Computed values

crystal, system, functional, remark, Y seg. energy vs. mid-slab position (favourable when negative) [eV per Y]
free-standing (-111) slab of monoclinic (P21/c) HfO2 with 6 cation layers, "bare, doped with 1 Y for Hf and 1 interstitial H per 44 Å² cell, dopants in the outermost cation layer", LDA on r2SCAN+rVV10 geometries, the same calculation in r2SCAN+rVV10 missed its lab check, -1.714
a free-standing (101) film of 6 cation layers cut from tetragonal (P42/nmc) ZrO2, "indexed on a 3.6 × 3.6 × 5.2 Å cell, 1×2 cell, bare, doped with 2 Y for Zr and 1 O vacancy per 91 Å² cell, dopants in the outermost cation layer", r2SCAN on r2SCAN+rVV10 geometries, the same calculation in r2SCAN+rVV10 missed its lab check, -0.854
"free-standing α-Al2O3(10-10) slab (corundum, R-3c) with 8 cation layers", "indexed on a 4.8 × 4.8 × 13.0 Å cell, 2×1 cell, bare, doped with 1 Y for Al per 123 Å² cell, dopants in the outermost cation layer", LDA on r2SCAN+rVV10 geometries, the same calculation in r2SCAN+rVV10 missed its lab check, -1.835
"t-Hf0.5Zr0.5O2 (101) slab in vacuum (P42/nmc, 6 cation layers)", "indexed on a 3.6 × 3.6 × 5.2 Å cell, Hf and Zr in alternate planes, bare, doped with 2 Y for Hf and 1 O vacancy per 45 Å² cell, dopants in the outermost cation layer", r2SCAN on r2SCAN+rVV10 geometries, the same calculation in r2SCAN+rVV10 missed its lab check; the doped film is only metastable; the doped film is only metastable with the dopants in the middle, -0.642